DFT results

Within GGA-PBEsol, the band of the antisymmetric deformation of SiH3 bonded to O (one mode per cell) at the reacting site before the step O-H* + O-SiH3* → (O)2SiH2* + H2 (earlier: SiH3(NiPr2) binds at O-H and loses NiPr2 as HNiPr2) on OH-terminated amorphous InGaZnO4 (6.9 OH nm⁻²) (1.2 nm² cell) (remark: not checked against measurements; one small patch, and a learned potential made the glass; rough, from few k-points) is found to have an absolute IR intensity A per cell (E ∥ surface, both directions summed) of 160 km/mol.